crystal; space group; system; theory; remark; result
Ni9InSn2; P4/mmm; neutral Sn vacancy, 48-atom cell; r²SCAN; -; "electronic DOS in a window of about ±0.4 eV centered on the Fermi energy 0.739 states/eV per atom; spin polarization near the Fermi level -42.28 %; net spin magnetic moment per cell 8.771 μ_B; highest spin moment of any atom 0.512 μ_B"
SrPt2O6; P-31m, No. 162; neutral V_O defect, 27-atom cell, from the pure elements; r²SCAN; -; formation energy E_f 1.90 eV
TiMn2O6; P-31m; (10-10) surface, 4.1 Å film; r²SCAN+rVV10; not the ground state; highest spin moment of any atom 2.634 μ_B
W2Ru3Co3; P-6m2, No. 187; neutral V_W defect (site 1 of 2), 24-atom cell, from the pure elements; r²SCAN; -; formation energy E_f 2.55 eV